With HSE06 ΔSCF on r²SCAN+rVV10 geometries, we obtain for a surface Hf atom (bonded to 5 O, and to Cl of the adsorbate; 0.7 Å below the adsorbate-free surface's top heavy atom) beside reacted TaCl5 (split into Cl4Ta (on Hf and O) and Cl (on Hf)) on bare monoclinic HfO2(001) (coverage 0.95 per nm²) (remark: its lab check passed, but had no case like this; the surface is metastable, as it has a lower form; its calibration, in a metal, may not carry over; other products may be lower; less sure for a transition metal in a compound) a Hf 4f7/2 BE (vs. E_vac of the adsorbate-free surface, one-point calibration to experiment) of 22.32 eV. Calculations on an O atom (bonded to 1 In, 1 Ga and 2 Zn; 3.49 Å from the defect) at an O vacancy with one H 3.4 Å away (charge -1; as H on metal; the missing O was bonded to 1 Ga and 3 Zn; the metals nearest to the vacant site are Zn at 1.5 Å, Ga at 1.6 Å, Zn at 2.8 Å, Zn at 3.3 Å and Zn at 3.4 Å) in a-InGaZnO (In:Ga:Zn = 1:1:2) with HSE06 on r²SCAN geometries (remark: such values missed their lab check; a learned potential made the glass; metals trap two of the electrons, and in HSE06 such forms are almost never as stable as charge +1) yield a NQCC C_Q for ¹⁷O of 2.10 MHz.